First-principles data

compound, case, functional, remark, minimum In-Cu distance between adsorbate In and surface Cu [Å], minimum N-Cu distance between adsorbate N and surface Cu [Å], "largest In-N bond length change, adsorbed minus free molecule [Å]", "largest In-C bond length change, adsorbed minus free molecule [Å]", "largest C-H bond length change, adsorbed minus free molecule [Å]"
(3-dimethylaminopropyl)dimethylindium adsorbed on bare Cu(111), "not dissociated, surface concentration 1.14E14 cm-2", r2SCAN+rVV10, "partly dissociated, with a bond stretched by over 18%; at best metastable, as a reacted form is lower in r2SCAN+rVV10", 2.80, 2.20, 3.048, 0.052, 0.021